- dried amorphous SiO2, with strained, exposed Si and 1.4 free OH per nm², surface Si atom (bonded to 3 O, and to O of the adsorbate; 1.5 Å below the adsorbate-free surface's top heavy atom) beside reacted hexafluoroacetylacetone (enol) (split into C5HF6O2 (on Si) and H (on O)), coverage 0.69 per nm²: r2SCAN+rVV10 (remark: one small patch, and a learned potential made the glass; the surface is metastable, as it has a lower form; other products may be lower) smallest bond length d(Si–O) 1.60 Å, longest Si-O bond distance 1.62 Å, Si–O bond length to the adsorbate 1.65 Å